First-principles data

## tantalum carbide (space group Fm-3m, cubic), zinc diffusing by the vacancy mechanism, C sublattice, paired with V_C, rich limits at the elemental references or the onset of spontaneous vacancy formation, other compounds not considered
optB86b-vdW on r²SCAN geometries results
remark: the same calculation in r2SCAN missed its lab check; diffusion in real samples may be far faster
activation energy of diffusion with equilibrium vacancies (Ta-rich): 3.07 eV
activation energy of diffusion with equilibrium vacancies (C-rich): 3.66 eV